Simulation summary

With LDA, we obtain for TiV3C4 (Pmm2, no. 25) an average volume per atom of 11 Å³/atom.
Calculations on VFePtPd (I-4m2, no. 119) with PET-OMat-S (machine-learned potential) yield an average volume per atom of 14 Å³/atom.
With PET-OMat-S (machine-learned potential), we obtain for Ca2AuPd (Fm-3m, no. 225) an average volume per atom of 23 Å³/atom.
Calculations on CuAgAl10 (C2/m, no. 12) with EAM (force field) yield an average volume per atom of 16 Å³/atom.